crystal  symmetry  method  result
C19H19NO  Cc, no. 9  r²SCAN+rVV10  m_e* 2.90 mₑ
In3PtSr  I4mm, no. 107  r²SCAN  resistivity–mean free path product along the worst axis 17.7 ×10⁻¹⁶ Ω m²